At the r²SCAN level, U<sub>5</sub>Si<sub>2</sub>P<sub>2</sub> (Cmce) shows an energy of formation of -0.67 eV per atom.

According to HSE, wurtsalt ZnZrN2 (P3m1) has an energy of formation of -1.02 eV per atom.

According to GGA-PBE, CsAuHg (F-43m) has an energy of formation of -0.09 eV per atom.

According to r²SCAN, Ca3La2Ge3 (P63/mcm) has an energy of formation of -0.79 eV per atom.